Calculated properties

r2SCAN gives Cs2B12Cl12 in R-3 a highest lattice vibrational frequency of 1053 cm^-1, a phonon band center of 432 cm^-1, a first-moment Debye temperature of 829 K, a largest phonon DOS gap of 144 cm^-1, a zero-point energy (ZPE) of 80.4 meV/atom and a specific heat cv at 298 K of 0.540 J/g·K.
r2SCAN gives C4 Hf1 Ta3 in No. 221 a highest lattice vibrational frequency of 740 cm^-1, a phonon band center of 368 cm^-1, a first-moment Debye temperature of 706 K, a largest phonon DOS gap of 317 cm^-1, a zero-point energy (ZPE) of 68.5 meV/atom and a specific heat cv at 298 K of 0.193 J/g·K.
r2SCAN predicts that Al1 K3 O3 in No. 12 has a highest lattice vibrational frequency of 810 cm^-1 and a highest LO phonon frequency at Γ of 810 cm^-1.
r2SCAN+U gives trivanadium pentoxide in No. 13 a highest lattice vibrational frequency of 750 cm^-1, a phonon band center of 390 cm^-1, a first-moment Debye temperature of 749 K, a largest phonon DOS gap of 27 cm^-1, a zero-point energy (ZPE) of 72.6 meV/atom and a specific heat cv at 298 K of 0.634 J/g·K.
r2SCAN+U predicts that Mg2 Mo1 O4 in No. 91 has a highest lattice vibrational frequency of 739 cm^-1, a highest LO phonon frequency at Γ of 739 cm^-1, a phonon band center of 390 cm^-1, a first-moment Debye temperature of 748 K, a largest phonon DOS gap of 0 cm^-1 and a zero-point energy (ZPE) of 72.5 meV/atom.
r2SCAN predicts that Ag1 F6 Si1 in No. 2 has a highest lattice vibrational frequency of 880 cm^-1, a highest LO phonon frequency at Γ of 880 cm^-1, a phonon band center of 350 cm^-1, a first-moment Debye temperature of 671 K, a largest phonon DOS gap of 49 cm^-1 and a zero-point energy (ZPE) of 65.0 meV/atom.
r2SCAN predicts that F10 Fr1 Y3 in No. 225 has a highest lattice vibrational frequency of 514 cm^-1, a highest LO phonon frequency at Γ of 514 cm^-1, a phonon band center of 244 cm^-1, a first-moment Debye temperature of 469 K, a largest phonon DOS gap of 41 cm^-1 and a zero-point energy (ZPE) of 45.5 meV/atom.
r2SCAN predicts that CuMoO3F2 in P21/m has a highest lattice vibrational frequency of 1023 cm^-1, a highest LO phonon frequency at Γ of 1023 cm^-1, a phonon band center of 353 cm^-1, a first-moment Debye temperature of 676 K, a largest phonon DOS gap of 29 cm^-1 and a zero-point energy (ZPE) of 65.6 meV/atom.
r2SCAN gives Fe3ZnC in R-3m a highest lattice vibrational frequency of 747 cm^-1, a phonon band center of 291 cm^-1, a first-moment Debye temperature of 558 K, a largest phonon DOS gap of 245 cm^-1, a zero-point energy (ZPE) of 54.1 meV/atom and a specific heat cv at 298 K of 0.421 J/g·K.
r2SCAN predicts that thallium metaperiodate in No. 88 has a highest lattice vibrational frequency of 856 cm^-1, a highest LO phonon frequency at Γ of 856 cm^-1, a phonon band center of 298 cm^-1, a first-moment Debye temperature of 573 K, a largest phonon DOS gap of 456 cm^-1 and a zero-point energy (ZPE) of 55.5 meV/atom.
r2SCAN+rVV10 gives Se2 Sr3 Te1 in No. 164 a highest lattice vibrational frequency of 194 cm^-1, a highest LO phonon frequency at Γ of 194 cm^-1, a phonon band center of 112 cm^-1, a first-moment Debye temperature of 215 K, a largest phonon DOS gap of 0 cm^-1 and a zero-point energy (ZPE) of 20.9 meV/atom.
r2SCAN gives Fe1 N3 Sr3 in No. 176 (remark: may be too low, without LO-TO splitting) a highest lattice vibrational frequency of 760 cm^-1.
r2SCAN+rVV10 gives Na(CH4ON2)Cl·H2O in No. 5 a highest lattice vibrational frequency of 3615 cm^-1, a highest LO phonon frequency at Γ of 3615 cm^-1, a phonon band center of 1042 cm^-1, a first-moment Debye temperature of 1999 K, a largest phonon DOS gap of 1694 cm^-1 and a zero-point energy (ZPE) of 193.8 meV/atom.
r2SCAN predicts that Ba4RhO6 in R-3c (remark: may be too low, without LO-TO splitting) has a highest lattice vibrational frequency of 511 cm^-1.
r2SCAN predicts that thallium(I) orthoborate in No. 176 has a highest lattice vibrational frequency of 1233 cm^-1, a highest LO phonon frequency at Γ of 1233 cm^-1, a phonon band center of 322 cm^-1, a first-moment Debye temperature of 618 K, a largest phonon DOS gap of 287 cm^-1 and a zero-point energy (ZPE) of 59.9 meV/atom.
r2SCAN gives NaBa3NbO6 in R-3c a highest lattice vibrational frequency of 681 cm^-1, a phonon band center of 258 cm^-1, a first-moment Debye temperature of 495 K, a largest phonon DOS gap of 63 cm^-1, a zero-point energy (ZPE) of 48.0 meV/atom and a specific heat cv at 298 K of 0.377 J/g·K.
r2SCAN predicts that KNiIO6 in P312 has a highest lattice vibrational frequency of 721 cm^-1, a highest LO phonon frequency at Γ of 721 cm^-1, a phonon band center of 401 cm^-1, a first-moment Debye temperature of 768 K, a largest phonon DOS gap of 105 cm^-1 and a zero-point energy (ZPE) of 74.5 meV/atom.
r2SCAN gives Cs3AuGe4 in Pmmn a highest lattice vibrational frequency of 265 cm^-1, a phonon band center of 98 cm^-1, a first-moment Debye temperature of 187 K, a largest phonon DOS gap of 58 cm^-1, a zero-point energy (ZPE) of 18.2 meV/atom and a specific heat cv at 298 K of 0.219 J/g·K.
r2SCAN gives Cu3 F2 O2 in No. 14 a highest lattice vibrational frequency of 664 cm^-1, a highest LO phonon frequency at Γ of 664 cm^-1, a phonon band center of 296 cm^-1, a first-moment Debye temperature of 568 K, a largest phonon DOS gap of 49 cm^-1 and a zero-point energy (ZPE) of 55.1 meV/atom.
r2SCAN gives pyrochlore erbium stannate a highest lattice vibrational frequency of 779 cm^-1, a phonon band center of 345 cm^-1, a first-moment Debye temperature of 662 K, a largest phonon DOS gap of 18 cm^-1, a zero-point energy (ZPE) of 64.1 meV/atom and a specific heat cv at 298 K of 0.311 J/g·K.
r2SCAN predicts that zinc metaarsenite in No. 135 has a highest lattice vibrational frequency of 815 cm^-1, a phonon band center of 332 cm^-1, a first-moment Debye temperature of 638 K, a largest phonon DOS gap of 31 cm^-1, a zero-point energy (ZPE) of 61.8 meV/atom and a specific heat cv at 298 K of 0.490 J/g·K.
r2SCAN predicts that CaGeO3 in C2/c has a highest lattice vibrational frequency of 902 cm^-1, a highest LO phonon frequency at Γ of 891 cm^-1, a phonon band center of 374 cm^-1, a first-moment Debye temperature of 717 K, a largest phonon DOS gap of 145 cm^-1 and a zero-point energy (ZPE) of 69.5 meV/atom.
r2SCAN gives calcite-type scandium orthoborate a highest lattice vibrational frequency of 1383 cm^-1, a highest LO phonon frequency at Γ of 1383 cm^-1, a phonon band center of 536 cm^-1, a first-moment Debye temperature of 1027 K, a largest phonon DOS gap of 270 cm^-1 and a zero-point energy (ZPE) of 99.6 meV/atom.
r2SCAN predicts that Ge3 V5 in No. 193 has a highest lattice vibrational frequency of 348 cm^-1, a phonon band center of 218 cm^-1, a first-moment Debye temperature of 418 K, a largest phonon DOS gap of 0 cm^-1, a zero-point energy (ZPE) of 40.5 meV/atom and a specific heat cv at 298 K of 0.382 J/g·K.